DFT results

| Compound | Symmetry | Functional | ΔH_mix relative to SiO₂ (P3221) and GeO₂ (P3221) [meV atom⁻¹] |
|---|---|---|---|
| Si₂GeO₆ | No. 5 | MACE-MPA-0+D3(BJ) (machine-learned potential) | 7.185 |